First-principles data

trigonal NbTiHfN3 (P3m1, no. 156) by LDA → electronic density of states near the Fermi level (within about 0.2 eV) 0.388 states/eV per atom
orthorhombic CdPb3Se4 (Amm2, no. 38), at 4 GPa by rev-vdW-DF2 → calculated minimum direct band gap 0.615 eV
CuAg3Mo2Te8 (F222), +2% biaxial strain in the (010) plane, other dimensions held by HSE06 → calculated energy gap 0.6 eV
cubic La2CaO4 (Fd-3m, no. 227) by SevenNet-0 (machine-learned potential) → polycrystalline longitudinal elastic wave velocity vl 5.319 km/s, isotropic aggregate VS 2.617 km/s, Debye temperature from elastic constants 328.9 K